First-principles data

[r2SCAN meta-GGA] ordered LiGeAs0.5P0.5 (Pm) (remark: doubtful: the cell and its end members may not have kept one structure): mixing energy relative to LiGeP and LiGeAs in the R3m structure = 4.151 meV per atom